Computed values

Formula; Symmetry; Functional; Volume [Å³ per atom]
C4H2B3N3; R3m; r²SCAN+rVV10; 7
MgCoAlO4; P4_122, No. 91; r2SCAN; 9